compound	space group	case	theory	remark	result
silicon oxycarbide (amorphous, 9 at% C, 0 at% H, model formula Si$_{42}$C$_{10}$O$_{64}$)	-	one H2O molecule, lowest-energy interstitial site of one cell, centre 2.11 Å from the nearest pristine host atom, shortest contact with the host O···Si 1.85 Å	rev-vdW-DF2 on r²SCAN+rVV10 geometries	not checked against measurements; the glass is a bond-switching model; for the intact gas, which may also react with the glass	solution energy (relative to the free gas, negative if bound) -0.75 eV
elementary step CHCHCHCHCHCH* + * → CHCHCHCHCHC* + H* on Ni(111)	-	-	RPBE//rev-vdW-DF2	not checked against measurements	energy change of the surface reaction, each species adsorbed on its own 0.03 eV
clean TiN(100) surface	-	reaction [C4H9O3P]H* + RuCp2 → [C4H9O3P]Ru(C5H5)* + CpH (RuCp2 = bis(cyclopentadienyl)ruthenium) at a full inhibitor layer of butylphosphonic acid (bound by BuPO3H2 → PC4H10O3* + ½ H2; 5.6 per nm²), 1.78 nm² slab cell, gas phase at 10 Pa	transition-state theory on rev-vdW-DF2//r²SCAN+rVV10	not checked against measurements; from a constrained structure, not a true saddle; its electronic state is in doubt; the final products' energy is unknown; with estimated vibrations	log10 of the site-normalized net reaction rate in s⁻¹ at 150 °C, with competing channels neglected -104.1; log10 of the site-normalized net reaction rate in s⁻¹ at 250 °C, with competing channels neglected -84.2; log10 of the site-normalized net reaction rate in s⁻¹ at 350 °C, with competing channels neglected -70.6
gaseous BH(NEtMe)	-	name: (ethylmethylamido)hydridoboron	r²SCAN-D4//ωB97X-D3(BJ)	not checked against measurements	vertical IE 7.61 eV; ionization energy (adiabatic) 6.37 eV
the gas-phase dissociative ionization e⁻ + SbOBr2 → SbBr2⁺ + O + 2 e⁻	-	-	r²SCAN-D4//ωB97X-D3(BJ)	not checked against measurements	thermochemical reaction threshold ΔE(0 K) 11.21 eV
the reaction Mo(CH3NCH2)(N(CH3)2)* → Mo(N(CH3)2)* + CH3NCH2* on Si-terminated tetragonal MoSi2(112)	-	-	RPBE//rev-vdW-DF2	this method puts whole depositions too far uphill	energy change of the surface reaction, each species adsorbed on its own 0.33 eV
Hf$_{0.5}$Zr$_{0.5}$O$_2$ (Pca2₁)	-	stress-free, one Hf$_{16}$Zr$_{16}$O$_{64}$ SQS, monodomain, 1 = long axis, 3 = polarization direction with fluorite as the nonpolar reference	r²SCAN+rVV10	not checked against measurements	stiffness tensor element c$_{44}$ 93 GPa; stiffness tensor element c$_{55}$ 95 GPa; stiffness tensor element c$_{66}$ 135 GPa
extra gallium atom in amorphous SiOₓ where x = 1.5	-	mean over the most stable site of each cell	r²SCAN+rVV10 on r²SCAN geometries	not checked against measurements; the glass is a bond-switching model; charge or spin leaves the guest in some cells; a charge between them is left out, as it didn't stay on the guest; inside a band	(+1/+3) level relative to the valence band maximum -0.97 eV
amorphous InGaZnO$_4$ with a low mass density of 5.53 g cm⁻³	-	O atom (of a hydroxyl; neighbours Zn at 1.96 Å (which has 4 O), Zn at 2.10 Å (4 O), Zn at 2.20 Å (5 O); H at 0.966 Å; 0.97 Å from the defect) at interstitial H (charge -1; as a hydroxyl; nearest metals Zn at 2.5 Å, Zn at 2.5 Å, Zn at 2.7 Å, Zn at 3.2 Å and Zn at 3.6 Å)	HSE06 ΔSCF on r²SCAN geometries	a learned potential made the glass; it may ionize in a larger cell; metals trap two of the electrons, and in HSE06 such forms are almost never as stable as charge +1; includes a lasting rearrangement of the glass; without the cell's charged background, about 0.2 eV higher per unit of positive charge	oxygen 1s core-level binding energy minus its mean value in the film without defects 0.78 eV
Si(111) with one Cl on each top Si atom	-	etch step (*Si)3SiCl + HCl(g) → (*Si)2SiCl2 + *SiH (HCl breaking the Si-Si back bond), 1.15 nm² supercell	rev-vdW-DF2//r²SCAN+rVV10	not checked against measurements; other bonds change too	energy of reaction, separated reactants to product 1.11 eV
gaseous PMe2I	-	-	PBE0-D3(BJ)	-	molecular dipole moment 2.45 D; E$_{HOMO}$ -6.75 eV; computed ε$_{LUMO}$ − ε$_{HOMO}$ 5.42 eV; zero-point vibrational energy (ZPVE) 200.0 kJ/mol; absolute entropy at 298 K (standard state) 343 J/(mol K); strongest infrared absorption peak, harmonic wavenumber 893 cm-1
bare (110) face of molybdenum	-	dicarbonyl(methylcyclopentadienyl)(nitrosyl)molybdenum adsorbed on a full inhibitor layer of bis(dimethylamino)dimethylsilane (bound by SiMe2(NMe2)2 → SiC6H17N2* + ½ H2; 2.0 per nm²), surface cell area 1.54 nm²	r²SCAN+rVV10	not checked against measurements	ΔE$_{ads}$ for the molecularly adsorbed state (negative = stable) -0.70 eV
Zr(NEtMe)4 adsorbed on amorphous Al2O3 with 7.2 OH per nm²	-	coverage 0.45 per nm², reacted: ZrC12H33N4 (with H from the surface, on O)	r²SCAN+rVV10	not checked against measurements; one small patch, and a learned potential made the glass; the surface is metastable, as it has a lower form; other products may be lower	reactive chemisorption energy, gas-phase reference (negative = exothermic) -2.59 eV
monoclinic CuF2	P21/c	-	r²SCAN+rVV10//rev-vdW-DF2	not checked against measurements; open d shells are described poorly without a U	ΔH$_f$(298 K) from Cu(s) and F$_2$(g, 1 bar), harmonic approximation -1.861 eV per atom
otherwise hydrogen-terminated Ge(110) surface	-	gain peak (mostly the Si-H stretch of SiH2 bonded to C and Ge) in the infrared difference spectrum (after less before, reacting groups only, field normal to the surface, 20 cm-1 line width) of the step SiH3CH3(g) → SiH2CH3* + H* (at two bonded surface atoms (bare Ge and bare Ge)), 1.4 nm² surface cell	r²SCAN+rVV10	not checked against measurements; this method's intensities are noisy on Si and Ge, and weak ones by twofold or more; the product may have lower forms	IR band strength gained per cell, quoted for a single line with the same peak height 3.0 km/mol
wurtzite-type AlN with calcium substituted on 4.17% and titanium on 4.17% of the cation sites	-	cell and ions relaxed to zero stress, single Al$_{44}$Ca$_2$Ti$_2$N$_{48}$ SQS cell	DFT-PBEsol	-	longitudinal wave velocity along the c axis at constant electric displacement 10.15 km/s
adsorbate-free Ru (0001) facet	-	C atom (bonded to O and 2 C, and to Ru of the surface; one of 2 alike) of intact adsorbed acetylacetone (enol), adsorbed at an areal density of 0.99/nm²	RPBE ΔSCF on r²SCAN+rVV10 geometries	its lab check passed, but had no case like this	binding energy of the C 1s photoemission line (zero at the Fermi level, calibrated using one measured line) 285.95 eV
monoclinic HfO$_2$	-	C$_{\mathrm{O}}$–Lu$_{\mathrm{Hf}}$, charge +3, at a 3-fold site of O, C1 symmetry, local vibrational mode: the 2nd highest of 3, an asymmetric O-C-O stretch	DFT (r2SCAN)	the structure may be metastable in r2SCAN	kinetic energy distribution (KED) fraction for the C atom in the defect 0.67; fraction of the mode's kinetic energy on one O atom 1.33 Å from the defect C atom 0.24; fraction of the mode's kinetic energy on one O atom 1.31 Å from the defect C atom 0.07
YAG (Y$_3$Al$_5$O$_{12}$)	Ia$\bar{3}$d, cubic	Mo$_{\mathrm{i}}$ center	r²SCAN with HSE06 band edges	a lower state may be missing; a further charge may be stable	lowest stable defect charge state 0.00 e
gaseous GaHMeCl	-	name: chlorohydrido(methyl)gallium	CCSD(T)//ωB97X-D3(BJ)	-	vertical IE 10.61 eV
Mo3 Si1	Pm$\bar{3}$n, cubic	V$_{\mathrm{Mo}}$ center	r²SCAN + transition-state theory with r²SCAN vibrations	this method missed its lab check on diffusion in compounds	log10 D$_d$ (D$_d$ in cm²/s, diffusivity of the defect itself, T = 300 °C) -15.0
amorphous In-Ga-Zn oxide (In:Ga:Zn = 1:3:2)	-	Ga atom (neighbours O at 1.80, 1.83 and 1.88 Å; H at 1.63 Å; nearest metal Ga at 3.05 Å; 1.63 Å from the defect) at an O vacancy holding two H (charge 0; as two H on metals; the missing O was bonded to 2 Ga and 1 Zn; nearest metals Ga at 1.9 Å, Ga at 2.0 Å, Zn at 2.2 Å, Ga at 3.1 Å and Ga at 3.2 Å)	DFT (r2SCAN)	such values missed their lab check; a learned potential made the glass	quadrupole interaction constant C_Q of the ⁷¹Ga nucleus 24.8 MHz; asymmetry parameter of the nuclear quadrupole interaction 0.36
product complex of the gas-phase reaction Zr(N(CH3)2)4 + SiH(NH2)3 → ZrH(N(CH3)2)3 + Si(NH2)3(N(CH3)2)	-	singlet; second reactant: a molecular model of a hydride on nitride; surface modeled: silicon nitride	PW6B95-D3(BJ)//ωB97X-D3(BJ)	not checked against measurements	enthalpy relative to the separated reactants at 298 K -61.0 kJ/mol
4H-SiC	-	N$_{\mathrm{C}}$–V$_{\mathrm{Si}}$, 4H polytype, charge -3, on the Si site with 4 C at 1.88 to 1.89 Å and the C site with 4 Si at 1.88 to 1.90 Å, atom: C with 3 Si at 1.77 to 1.78 Å, 2.1 Å from the defect	HSE06 ΔSCF on r²SCAN geometries	such values missed their lab check	carbon 1s core-electron binding energy minus its value at the same site in the defect-free lattice -3.07 eV; C 1s core-level binding energy shift relative to the average over C sites in the perfect crystal -3.10 eV